Computed values

rev-vdW-DF2 predicts that the dissociation step *RhCl(CO)2 → *RhCl(CO) + *CO on Cl/Rh(211) with 5.6 Cl atoms per nm² already on the surface (1.07 nm² cell) (remark: the layer rearranges into a higher form than its reference, and a lower one may exist) has a Rh–C distance in the transition state, breaking bond of 2.55 Å, a rigid-slab imaginary frequency at the first-order saddle point, given as a positive number of 194 cm^-1, a transition-state net Bader charge of the adsorbate of -0.45 e and a zero-point energy correction to the forward activation energy of -0.03 eV.